| compound | symmetry | case | functional | remark | total energy with respect to the R3 configuration with 71% unlike-atom pairs [meV per atom] |
|---|---|---|---|---|---|
| LiBi2NbO6 | R3, No. 146 | R3-type order, 67% pairs of dissimilar atoms | HSE06 | doubtful: it includes the strain energy of another functional's geometry | 61.87 |
| AcCd2BiO6 | R3, No. 146 | R3-type order, 62% pairs of dissimilar atoms | B1WC | doubtful: it includes the strain energy of another functional's geometry | -1.636 |